m-HfO2, H-O pair (H_i–O_i), charge 0, spin 1/2, about C1 symmetry, nucleus: Hf with 7 O at 2.04 to 2.24 Å, 4.32 Å from the atom with the most spin; PBEsol on HSE06 geometries (remark: this charge is never the stable one); ∫(ρ↑ − ρ↓) dV over the atom's Voronoi cell 0.004 electrons
loss of one Cl atom from adsorbed CH3Cl to the surface, forming CH3* and Cl*, on Si-terminated CoSi2(111); harmonic transition-state theory on RPBE//rev-vdW-DF2 (remark: the reactant is unbound in this method, so this means little); base-10 logarithm of the forward reaction rate constant in s⁻¹ at 200 °C -1.1; base-10 logarithm of the forward reaction rate constant in s⁻¹ at 300 °C 1.1; base-10 logarithm of the forward reaction rate constant in s⁻¹ at 400 °C 2.7